Simulation summary

At the HSE06 hybrid DFT level, a Gd-for-Zr substitution in ordered Hf0.5Zr0.5O2 in P2_1 (ordered alloy) shows a displacement of the Gd atom from the lattice site (charge +1) of 0.05 Å.